Calculated properties

1. InGaZnO4 quenched into the amorphous state at 270 K ps⁻¹, O atom (bonded to 1 In, 1 Ga and 1 Zn at 1.87 to 2.14 Å), sample 8, generated by quenching, no defect introduced: LAK on r2SCAN geometries (remark: such values missed their lab check; a learned potential made the glass) ¹⁷O NMR quadrupolar coupling parameter C_Q 4.80 MHz